First-principles data

| compound | system | method | remark | result |
|---|---|---|---|---|
| gaseous SiMe2(NHMe)⁻ | singlet, anion of: dimethyl(methylamido)silicon | ωB97X-D3(BJ) | - | net atomic charge of silicon in the Hirshfeld scheme -0.15 e; Hirshfeld charge q of the least positively charged methyl ligand -0.28 e; most positive sum of stockholder (Hirshfeld) atomic charges over one methyl ligand -0.27 e; Hirshfeld charge on the methylamido ligand -0.30 e |
| gaseous SiFI2⁻ | singlet, anion of: fluorodiiodosilyl radical | ωB97X-D3(BJ) | - | net atomic charge of silicon in the Hirshfeld scheme -0.01 e; net atomic charge of fluorine in the Hirshfeld scheme -0.26 e; Hirshfeld charge per I atom -0.37 e |
| gaseous SiH2(SMe2) | name: (dimethyl sulfide)dihydridosilicon | ωB97X-D3(BJ) | - | net atomic charge of silicon in the Hirshfeld scheme -0.09 e; Hirshfeld partial charge of each terminal H ligand at the Si center -0.12 e; Hirshfeld charge on the dimethyl sulfide ligand 0.32 e |
| gaseous Si(OH)(OMe)2 | name: hydroxodimethoxosilicon | ωB97X-D3(BJ) | - | net atomic charge of silicon in the Hirshfeld scheme 0.40 e; net Hirshfeld charge of the hydroxide ligand -0.14 e; Hirshfeld fragment charge of each methoxido ligand -0.14 e; Hirshfeld spin on Si 0.70; Hirshfeld spin population on the hydroxo ligand 0.10; ρ_spin(Hirshfeld) per OMe ligand 0.1 |
| gaseous SiMeF2⁺ | singlet, cation of: difluoro(methyl)silicon | ωB97X-D3(BJ) | - | net atomic charge of silicon in the Hirshfeld scheme 0.95 e; methyl ligand charge (Hirshfeld) 0.22 e; Hirshfeld charge per F atom -0.09 e |
| gaseous SiHMe3⁺ | doublet, cation of: trimethylsilane | ωB97X-D3(BJ) | - | net atomic charge of silicon in the Hirshfeld scheme 0.54 e; Hirshfeld charge of the lone H atom attached to the central Si atom -0.03 e; Hirshfeld charge q of the least positively charged methyl ligand 0.07 e; most positive sum of stockholder (Hirshfeld) atomic charges over one methyl ligand 0.35 e; Hirshfeld spin on Si 0.19; Hirshfeld spin population of the monatomic H ligand on the central Si 0.02 |
| gaseous SiCl3(OCH2CF3)⁺ | doublet, cation of: trichloro(2,2,2-trifluoroethoxy)silane | ωB97X-D3(BJ) | - | net atomic charge of silicon in the Hirshfeld scheme 0.44 e; lowest Cl Hirshfeld atomic charge -0.01 e; highest q_Hirshfeld among the Cl atoms 0.00 e; Hirshfeld charge on the 2,2,2-trifluoroethoxo ligand 0.56 e; Hirshfeld spin on Si 0.01; min. Hirshfeld spin on one Cl atom 0.00 |
| gaseous Si(nPr)Cl | name: chloro(propyl)silicon | ωB97X-D3(BJ) | - | net atomic charge of silicon in the Hirshfeld scheme 0.24 e; Hirshfeld charge on the propyl ligand -0.10 e; net atomic charge of chlorine in the Hirshfeld scheme -0.14 e |
| gaseous SiCpF2⁺ | singlet, rearranged, cation of: (cyclopentadienyl)difluorosilicon | ωB97X-D3(BJ) | - | net atomic charge of silicon in the Hirshfeld scheme 0.71 e; Hirshfeld charge per F atom -0.12 e |
| gaseous SiI3 | name: triiodosilyl radical | ωB97X-D3(BJ) | - | net atomic charge of silicon in the Hirshfeld scheme 0.14 e; Hirshfeld charge per I atom -0.04 e; Hirshfeld spin on Si 0.56; Hirshfeld spin on each I 0.15 |
| gaseous Si(OMe)2(OtBu) | name: (tert-butoxo)dimethoxosilicon | ωB97X-D3(BJ) | - | net atomic charge of silicon in the Hirshfeld scheme 0.39 e; Hirshfeld fragment charge of each methoxido ligand -0.14 e; OtBu Hirshfeld charge -0.11 e; Hirshfeld spin on Si 0.69; ρ_spin(Hirshfeld) per OMe ligand 0.1; Hirshfeld spin population on the tert-butoxide ligand 0.11 |
| gaseous SiCl2I2⁻ | doublet, anion of: dichlorodiiodosilane | ωB97X-D3(BJ) | - | net atomic charge of silicon in the Hirshfeld scheme 0.12 e; Hirshfeld charge per Cl atom -0.22 e; Hirshfeld charge per I atom -0.34 e; Hirshfeld spin on Si 0.37; Hirshfeld spin on each Cl 0.04; Hirshfeld spin on each I 0.28 |
| gaseous SiCl(NHMe) | name: chloro(methylamido)silicon | ωB97X-D3(BJ) | - | net atomic charge of silicon in the Hirshfeld scheme 0.22 e; net atomic charge of chlorine in the Hirshfeld scheme -0.18 e; Hirshfeld charge on the methylamido ligand -0.04 e |
| gaseous Si(SH)3⁺ | singlet, cation of: tris(sulfanyl)silicon | ωB97X-D3(BJ) | - | net atomic charge of silicon in the Hirshfeld scheme 0.44 e; Hirshfeld charge per sulfanyl ligand 0.19 e |
| gaseous SiCl(NH2)3⁻ | doublet, in loosely held pieces, anion of: triaminochlorosilane | ωB97X-D3(BJ) | the ion is at best metastable | net atomic charge of silicon in the Hirshfeld scheme 0.26 e; net atomic charge of chlorine in the Hirshfeld scheme -0.73 e; Hirshfeld spin on Si 0.67; Hirshfeld spin on Cl 0.00 |
| gaseous SiMe3(OAc)⁺ | doublet, cation of: (acetato)trimethylsilane | ωB97X-D3(BJ) | - | net atomic charge of silicon in the Hirshfeld scheme 0.53 e; Hirshfeld charge q of the least positively charged methyl ligand 0.04 e; most positive sum of stockholder (Hirshfeld) atomic charges over one methyl ligand 0.22 e; Hirshfeld charge on the acetato ligand 0.17 e; Hirshfeld spin on Si 0.12; min. Hirshfeld spin pop., single CH3 ligand 0.04 |
| gaseous Si(SH)2⁺ | doublet, cation of: bis(sulfanyl)silicon | ωB97X-D3(BJ) | - | net atomic charge of silicon in the Hirshfeld scheme 0.53 e; Hirshfeld charge per sulfanyl ligand 0.24 e; Hirshfeld spin on Si 0.67; Hirshfeld spin population on each sulfanyl ligand 0.16 |
| gaseous Si(OEt)2⁺ | doublet, cation of: diethoxosilicon | ωB97X-D3(BJ) | - | net atomic charge of silicon in the Hirshfeld scheme 0.73 e; Hirshfeld charge on each ethoxo ligand 0.13 e; Hirshfeld spin on Si 0.69; Hirshfeld spin population on each ethoxo ligand 0.16 |
| gaseous SiCl3(OiPr)⁺ | doublet, cation of: trichloro(isopropoxy)silane | ωB97X-D3(BJ) | - | net atomic charge of silicon in the Hirshfeld scheme 0.43 e; Hirshfeld charge per Cl atom -0.01 e; total Hirshfeld charge of the OCH(CH₃)₂ fragment 0.58 e; Hirshfeld spin on Si 0.01; min. Hirshfeld spin on one Cl atom 0.00; highest Cl Hirshfeld spin population 0.02 |
| gaseous SiF4(NMe3)⁺ | doublet, in loosely held pieces, cation of: tetrafluoro(trimethylamine)silicon | ωB97X-D3(BJ) | - | net atomic charge of silicon in the Hirshfeld scheme 0.70 e; lowest F Hirshfeld atomic charge -0.18 e; highest q_Hirshfeld among the F atoms -0.16 e; Hirshfeld spin on Si 0.00; Hirshfeld spin on each F 0.00 |
| gaseous SiHBrI⁺ | singlet, cation of: bromoiodosilyl radical | ωB97X-D3(BJ) | - | net atomic charge of silicon in the Hirshfeld scheme 0.53 e; net atomic charge of hydrogen in the Hirshfeld scheme 0.02 e; net atomic charge of bromine in the Hirshfeld scheme 0.17 e; net atomic charge of iodine in the Hirshfeld scheme 0.28 e |
| gaseous SiHMe2Cl | name: chlorodimethylsilane | ωB97X-D3(BJ) | - | net atomic charge of silicon in the Hirshfeld scheme 0.36 e; Hirshfeld charge of the lone H atom attached to the central Si atom -0.07 e; sum of Hirshfeld atomic charges within each CH3 ligand -0.07 e; net atomic charge of chlorine in the Hirshfeld scheme -0.15 e |
| gaseous SiF2(OtBu) | name: (tert-butoxo)difluorosilicon | ωB97X-D3(BJ) | - | net atomic charge of silicon in the Hirshfeld scheme 0.47 e; Hirshfeld charge per F atom -0.20 e; OtBu Hirshfeld charge -0.07 e; Hirshfeld spin on Si 0.74; Hirshfeld spin on each F 0.07; Hirshfeld spin population on the tert-butoxide ligand 0.12 |
| gaseous Si(OMe)3(OEt) | name: ethoxytrimethoxysilane | ωB97X-D3(BJ) | - | net atomic charge of silicon in the Hirshfeld scheme 0.55 e; Hirshfeld fragment charge of each methoxido ligand -0.14 e; Hirshfeld charge of the OEt ligand -0.13 e |
| gaseous SiMe3(OAc) | name: (acetato)trimethylsilane | ωB97X-D3(BJ) | - | net atomic charge of silicon in the Hirshfeld scheme 0.45 e; sum of Hirshfeld atomic charges within each CH3 ligand -0.08 e; Hirshfeld charge on the acetato ligand -0.21 e |
| gaseous SiF3(NEt2)⁺ | doublet, cation of: (diethylamino)trifluorosilane | ωB97X-D3(BJ) | - | net atomic charge of silicon in the Hirshfeld scheme 0.70 e; Hirshfeld charge per F atom -0.14 e; stockholder (Hirshfeld) charge of the diethylamido ligand 0.70 e; Hirshfeld spin on Si 0.04; Hirshfeld spin on each F 0.01; net Hirshfeld spin of the N(C2H5)2 fragment 0.94 |
| gaseous SiCl2(NMe2)⁺ | singlet, cation of: dichloro(dimethylamido)silicon | ωB97X-D3(BJ) | - | net atomic charge of silicon in the Hirshfeld scheme 0.62 e; Hirshfeld charge per Cl atom 0.08 e; Hirshfeld (stockholder) charge on the dimethylamido moiety 0.21 e |
| gaseous SiMe(NCO)⁺ | doublet, cation of: (isocyanato)(methyl)silicon | ωB97X-D3(BJ) | - | net atomic charge of silicon in the Hirshfeld scheme 0.75 e; methyl ligand charge (Hirshfeld) 0.17 e; Hirshfeld charge on the isocyanato ligand 0.07 e; Hirshfeld spin on Si 0.68; sum of Hirshfeld atomic spin populations over the methyl ligand 0.20; Hirshfeld spin population on the isocyanato ligand 0.13 |
| gaseous SiH3(NMe2)⁺ | doublet, cation of: (dimethylamino)silane | ωB97X-D3(BJ) | - | net atomic charge of silicon in the Hirshfeld scheme 0.48 e; Hirshfeld partial charge of each terminal H ligand at the Si center -0.03 e; Hirshfeld (stockholder) charge on the dimethylamido moiety 0.60 e; Hirshfeld spin on Si 0.04; integrated spin density per monoatomic H ligand of the central Si (Hirshfeld partitioning) 0.02; Hirshfeld spin pop. on NMe2 0.92 |
| gaseous SiMe2Et | name: ethyldimethylsilicon | ωB97X-D3(BJ) | - | net atomic charge of silicon in the Hirshfeld scheme 0.27 e; sum of Hirshfeld atomic charges within each CH3 ligand -0.09 e; net Hirshfeld charge on the Et ligand -0.08 e; Hirshfeld spin on Si 0.75; Hirshfeld spin density on each methyl ligand 0.08; Hirshfeld ρ_spin(C₂H₅) 0.09 |
| gaseous Si(iPr)Cl2⁺ | singlet, cation of: dichloro(isopropyl)silicon | ωB97X-D3(BJ) | - | net atomic charge of silicon in the Hirshfeld scheme 0.62 e; sum of Hirshfeld atomic charges over the isopropyl group 0.22 e; Hirshfeld charge per Cl atom 0.08 e |
| gaseous SiF(NMe2)⁺ | doublet, cation of: (dimethylamido)fluorosilicon | ωB97X-D3(BJ) | - | net atomic charge of silicon in the Hirshfeld scheme 0.81 e; net atomic charge of fluorine in the Hirshfeld scheme -0.10 e; Hirshfeld (stockholder) charge on the dimethylamido moiety 0.29 e; Hirshfeld spin on Si 0.80; Hirshfeld spin on F 0.08; Hirshfeld spin pop. on NMe2 0.12 |